Computed values

## TaNbCN (R3m), neutral N interstitial, 28-atom cell, from the pure elements
PBEsol results
E$_f$: 3.3 eV